Co3NiRh4Ga8 [Pm-3m]; r²SCAN; heat of formation: -0.46 eV per atom